Computed values

When an In atom (neighbours O at 2.14, 2.15, 2.16, 2.20, 2.45 and 2.51 Å; nearest metal In at 3.17 Å; 2.19 Å from the defect) at an O vacancy (charge +2; the missing O was bonded to 2 In, 1 Ga and 1 Zn; nearest metals Ga at 2.0 Å, In at 2.1 Å, Zn at 2.2 Å, In at 2.2 Å and In at 3.4 Å) in non-crystalline In–Ga–Zn oxide with [In]:[Ga]:[Zn] = 3:2:1 is calculated with HSE06 ΔSCF on r2SCAN geometries (remark: not checked against measurements; a learned potential made the glass; without the cell's charged background, about 0.2 eV higher per unit of positive charge), the core-electron binding energy shift ΔCEBE of In 3d from the In mean in the defect-free film is 0.38 eV.